Computed values

crystal	space group	system	functional	remark	result
SrO₄I₂	Ccce	-	PET-OMAD-S+D3(BJ) (machine-learned potential)	without LO-TO splitting	top optical phonon 705 cm⁻¹
Ga₂Sc₂YN₅	R-3m	-	WC	-	theoretical band gap 0.9 eV
CrSi₂ (chromium disilicide)	Fddd	under biaxial strain of +2% in the (001) plane	rev-vdW-DF2	-	energy relative to the unstrained cell 8.175 meV/atom; mean in-plane stress, positive in tension 5.333 GPa
AlNiZnHf	F-43m	-	SevenNet-l3i5 (machine-learned potential)	without LO-TO splitting	top optical phonon 251 cm⁻¹